Task: estimate the DFT-r2SCAN result for hexagonal Sc$_4$CuC$_2$Bi in P$\bar{6}$m2, No. 187.
Answer: first-neighbor distance r(Sc–C) 2.27 Å, first-neighbor distance r(Sc–Cu) 2.78 Å and first-neighbor distance r(Sc–Bi) 3.21 Å

Task: estimate the r2SCAN+U+rVV10 result for BiCu2Br6 in P-1.
Answer: first-neighbor distance r(Cu–Br) 2.36 Å and first-neighbor distance r(Bi–Br) 2.86 Å